DFT results

Calculations on a two-atom system of uncharged Y and Nb in free space (lowest state found, V(r)/(Z_1Z_2e²/4πε_0r)) with scalar-relativistic r²SCAN (remark: not checked against measurements) yield a screening function at an interatomic distance of 1.4 Å of 0.00188, a screening function at an interatomic distance of 1.5 Å of 0.00120, a screening function at an interatomic distance of 1.6 Å of 0.000715, a screening function at an interatomic distance of 1.8 Å of 0.000159, a screening function at an interatomic distance of 2 Å of -6.58e-05 and a screening function at an interatomic distance of 2.2 Å of -0.000167.
With scalar-relativistic r²SCAN, we obtain for an isolated pair of neutral He and Na atoms (lowest electronic state found, the interaction energy over the bare nuclei's repulsion) (remark: not checked against measurements) a screening function at an interatomic distance of 0.05 Å of 0.733, a screening function at an interatomic distance of 0.07 Å of 0.661, a screening function at an interatomic distance of 0.1 Å of 0.573, a screening function at an interatomic distance of 0.125 Å of 0.509, a screening function at an interatomic distance of 0.15 Å of 0.453 and a screening function at an interatomic distance of 0.2 Å of 0.357.
With scalar-relativistic r²SCAN, we obtain for a two-atom system of uncharged Se and Cd in free space (lowest state found, V(r)/(Z_1Z_2e²/4πε_0r)) (remark: not checked against measurements) a screening function at an interatomic distance of 2.2 Å of -8.18e-05 and a screening function at an interatomic distance of 2.4 Å of -0.000103.
Calculations on a two-atom system of uncharged Si and Xe in free space (lowest state found, V(r)/(Z_1Z_2e²/4πε_0r)) with scalar-relativistic r²SCAN (remark: not checked against measurements) yield a screening function at an interatomic distance of 0.25 Å of 0.183, a screening function at an interatomic distance of 0.3 Å of 0.147, a screening function at an interatomic distance of 0.35 Å of 0.118, a screening function at an interatomic distance of 0.4 Å of 0.0949, a screening function at an interatomic distance of 0.45 Å of 0.0774 and a screening function at an interatomic distance of 0.5 Å of 0.0643.
With scalar-relativistic r²SCAN, we obtain for a two-atom system of uncharged Cr and Pt in free space (lowest state found, V(r)/(Z_1Z_2e²/4πε_0r)) (remark: not checked against measurements) a screening function at an interatomic distance of 0.3 Å of 0.115, a screening function at an interatomic distance of 0.35 Å of 0.0894, a screening function at an interatomic distance of 0.4 Å of 0.0694, a screening function at an interatomic distance of 0.45 Å of 0.0547, a screening function at an interatomic distance of 0.5 Å of 0.0438 and a screening function at an interatomic distance of 0.6 Å of 0.0288.
With scalar-relativistic r²SCAN, we obtain for an isolated pair of neutral F and La atoms (lowest electronic state found, the interaction energy over the bare nuclei's repulsion) (remark: not checked against measurements; r2SCAN's free La atom has a configuration that isn't the lowest in CCSD(T)) a screening function at an interatomic distance of 0.8 Å of 0.0215, a screening function at an interatomic distance of 0.9 Å of 0.0141, a screening function at an interatomic distance of 1 Å of 0.00899, a screening function at an interatomic distance of 1.1 Å of 0.00558, a screening function at an interatomic distance of 1.2 Å of 0.00331 and a screening function at an interatomic distance of 1.3 Å of 0.00176.
With scalar-relativistic r²SCAN, we obtain for a two-atom system of uncharged V and Ga in free space (lowest state found, V(r)/(Z_1Z_2e²/4πε_0r)) (remark: not checked against measurements) a screening function at an interatomic distance of 0.25 Å of 0.188, a screening function at an interatomic distance of 0.3 Å of 0.146, a screening function at an interatomic distance of 0.35 Å of 0.117, a screening function at an interatomic distance of 0.4 Å of 0.0952, a screening function at an interatomic distance of 0.45 Å of 0.0745 and a screening function at an interatomic distance of 0.5 Å of 0.0584.
With scalar-relativistic r²SCAN, we obtain for an isolated pair of neutral Rh and Ta atoms (lowest electronic state found, the interaction energy over the bare nuclei's repulsion) (remark: not checked against measurements) a screening function at an interatomic distance of 0.35 Å of 0.0805, a screening function at an interatomic distance of 0.4 Å of 0.0629, a screening function at an interatomic distance of 0.45 Å of 0.0491, a screening function at an interatomic distance of 0.5 Å of 0.0383, a screening function at an interatomic distance of 0.6 Å of 0.0245 and a screening function at an interatomic distance of 0.7 Å of 0.0162.
With scalar-relativistic r²SCAN, we obtain for a two-atom system of uncharged Tc and Pd in free space (lowest state found, V(r)/(Z_1Z_2e²/4πε_0r)) (remark: not checked against measurements; r2SCAN's free Tc atom has a configuration that isn't the lowest in CCSD(T)) a screening function at an interatomic distance of 1 Å of 0.00682, a screening function at an interatomic distance of 1.1 Å of 0.00458, a screening function at an interatomic distance of 1.2 Å of 0.00307, a screening function at an interatomic distance of 1.3 Å of 0.00203, a screening function at an interatomic distance of 1.4 Å of 0.00133 and a screening function at an interatomic distance of 1.5 Å of 0.000871.
With scalar-relativistic r²SCAN, we obtain for a two-atom system of uncharged La and Lu in free space (lowest state found, V(r)/(Z_1Z_2e²/4πε_0r)) (remark: not checked against measurements) a screening function at an interatomic distance of 0.9 Å of 0.00712 and a screening function at an interatomic distance of 1 Å of 0.00500.
With scalar-relativistic r²SCAN, we obtain for a two-atom system of uncharged Mg and Ba in free space (lowest state found, V(r)/(Z_1Z_2e²/4πε_0r)) (remark: not checked against measurements) a screening function at an interatomic distance of 3 Å of 6.23e-05, a screening function at an interatomic distance of 3.25 Å of -5.21e-06 and a screening function at an interatomic distance of 3.5 Å of -2.89e-05.
With scalar-relativistic r²SCAN, we obtain for a two-atom system of uncharged Tc and Te in free space (lowest state found, V(r)/(Z_1Z_2e²/4πε_0r)) (remark: not checked against measurements; r2SCAN's free Tc atom has a configuration that isn't the lowest in CCSD(T)) a screening function at an interatomic distance of 1.1 Å of 0.00582, a screening function at an interatomic distance of 1.2 Å of 0.00420, a screening function at an interatomic distance of 1.3 Å of 0.00301, a screening function at an interatomic distance of 1.4 Å of 0.00212, a screening function at an interatomic distance of 1.5 Å of 0.00146 and a screening function at an interatomic distance of 1.6 Å of 0.000958.